When BaZn2O3 (#71) is calculated with r²SCAN, the maximum directional lattice thermal conductivity at 300 K from the Boltzmann transport equation with r2SCAN is 4.30 W/(m·K).

When PbGeSe2 (#6) is calculated with HSE06, the calculated Eg (direct) is 0.95 eV.

When CdBr (#166) is calculated with HSE06, the net spin moment is 0.00 Bohr magnetons per atom.

When cobalt pyrophosphate (#14) is calculated with Boltzmann equation in r2SCAN+U (remark: without scattering by spins), the κL,max/κL,min (r2SCAN+U, 300 K) is 1.37, the lattice thermal conductivity κl along the lowest-conductivity direction, calculated with r²SCAN+U at 300 K is 1.43 W/(m·K) and the κl,avg (300 K, phonon BTE, r2SCAN+U) is 1.68 W/(m·K).

When Ra3OsO7 (#127) is calculated with r²SCAN, the ΔHf is -2.15 eV/atom.

When PuB2C (#166) is calculated with r²SCAN, the fraction of the positive contribution to thermal expansion canceled by modes with negative Grüneisen parameters at 300 K (r2SCAN) is 0.00 %, the fully quasi-harmonic mean linear thermal expansivity at T = 300 K computed with r2SCAN is 6.2 ×10⁻⁶ K⁻¹ and the Eα² at 300 K (Young's modulus E, mean linear CTE α from r2SCAN) is 10.8 J/(m³ K²).

We ran strained cells' stresses (r2SCAN+rVV10) on Cd4TeS3 (I-42m) (temperature: 300, bands: hse06, carriers: electrons, doping: 19) and found that its longitudinal elastic constant supplied to AMSET is 77 GPa.

When AgZn2InTe4 (#121) (start: r²SCAN) is calculated with G0W0 from r2SCAN, the smallest direct quasiparticle gap from G0W0 on top of r2SCAN is 1.64 eV and the energy of the minimum direct gap above Eg in r²SCAN-based G₀W₀ is 0.00 eV.

When BeRh2O4 (#62) is calculated with r2SCAN+U, the bulk modulus B is 237 GPa.

When LiLa4CuO8 (#65) is calculated with HSE06, the calculated Eg (direct) is 2.81 eV, the calculated density is 6.91 g cm⁻³ and the energy relative to competing phases is 14 meV/atom.

We ran r²SCAN on the (010) surface plane of Sc7Si2Te2 (#44) and found that its electron work function is 3.71 eV.

We ran r2SCAN+D4 on Ta2W2O11 (R-3m) and found that its volume per atom is 15.5 A^3/atom.

We ran r²SCAN on Zr6N2H (#58) and found that its calculated density is 6.52 g cm⁻³, its energy relative to competing phases is 31 meV/atom, its atomisation energy per atom is 6.12 eV/atom and its DOS(EF) is 0.54 per eV per atom.

We ran HSE06 on Ag2HgGeTe4 (#82) and found that its calculated Eg (direct) is 0.52 eV.

We ran r2SCAN+rVV10 on the (111) surface plane of Fe5B2 (#65) and found that its surface energy per unit area is 2.87 J/m².

We ran r2SCAN+D4 on chlorine nitrate (#19) and found that its shear modulus is 4 GPa and its Young's modulus is 10 GPa.

We ran HSE06 with spin-orbit coupling where it matters, over all directions on orthorhombic barium digermanide and found that its electron band mass is 0.46 m_0.

When PdCd2In (#194) is calculated with r2SCAN, from the Fermi surface, the average Drude plasma frequency is 6.39 eV.

We ran HSE06 on ordered MgSe0.5S0.5 (#115) and found that its calculated Eg (direct) is 3.81 eV, its calculated density is 2.71 g cm⁻³ and its energy relative to competing phases is 22 meV/atom.

We ran r2SCAN+rVV10 on PrScS3 (#62) and found that its κ_lat along the a axis at 300 K from the phonon Boltzmann equation in r2SCAN is 3.18 W/(m·K), its κL along b at 300 K (r2SCAN, phonon BTE) is 2.74 W/(m·K), its r2SCAN BTE lattice thermal conductivity along c at 300 K is 2.33 W/(m·K), its Λ50 at 300 K (phonon BTE, r2SCAN) is 29.1 nm, its directionally averaged lattice thermal conductivity κl at 300 K for a monoisotopic composition (Peierls–Boltzmann equation, r2SCAN) is 2.77 W/(m·K) and its four-phonon (4ph) share of scattering among the phonons responsible for heat transport at 300 K from the Peierls–Boltzmann equation in r2SCAN is 9.2 %.

We ran r2SCAN+U on nickel sulfate (#63) and found that its net magnetization is 0.00 T and its energy by which FM order is favored over the best competing order is -10 meV per magnetic atom.

We ran AMSET (on HSE06's bands) on Ag2Ga2TeSe3 (#5) and found that its μe in the photodiode is 660.5 cm²/Vs and its hole mobility in the photodiode is 88.8 cm²/Vs.

When Dy2ZrN3 (#164) is calculated with r²SCAN, the smallest principal value of the phonon-limited resistivity tensor at 300 K is 17.37 μΩ·cm.

We ran r²SCAN on La3Dy (#139) (remark: 4f moments left out) and found that its net spin moment is 0.00 Bohr magnetons per atom.